Q: What does DFT (r2SCAN) give for tetragonal Ag2CuTaTe4 (space group P-42m) (at p = 3 GPa)?
A: The volume per atom is 27.9 A^3/atom.

Q: What does SevenNet-0 (machine-learned potential) give for tetragonal AlGa2N3 (space group I-4m2) (biaxial ε_∥ = -0.75%, (110) plane)?
A: The volume per atom is 11.3 A^3/atom.